compound, space group, functional, volume per atom [Å³ per atom]
hexagonal Sc3MgC2, "P63/mmc, no. 194", DFT-r2SCAN, 17.8
BaHf3V8O24, P-1, DFT-HSE06, 14.3